Compound	System	Theory	Remark	Result
Sn at the Σ3 (112)[1-10] symmetric tilt grain boundary in fcc Ir	1.38 solute atoms per nm²	r²SCAN	this method missed its lab check	ΔE_seg of the lowest-energy segregation site vs. the most stable bulk Ir site (negative = favourable) -0.59 eV
Ti diffusion along the Ir(111)/O-terminated α-quartz SiO2(0001) coincidence interface	13:4 lattice match, 13.9° rotation, strains of -0.4% and -0.4% in SiO2	r²SCAN	this method missed its lab check; an idealized interface	ΔE for moving the solute from its most stable bulk Ir site to the segregation site (negative = downhill) -2.92 eV